Simulation summary

pristine ruthenium (10-10) substrate, surface Ru atom (bonded to 12 Ru; 3.0 Å below the surface's top heavy atom; one of 8 alike)
functional: r²SCAN ΔSCF on r²SCAN+rVV10 geometries
Ru 3d5/2 XPS peak position on a Fermi-referenced binding-energy scale calibrated with one measured line: 280.07 eV
Ru 3d5/2 chemical shift referenced to the substrate's own Ru 3d5/2 line: 0.08 eV
ΔBE_initial(Ru 3d5/2) vs. substrate peak: 0.10 eV
relaxation contribution to the Ru 3d5/2 chemical shift with respect to the substrate peak: -0.02 eV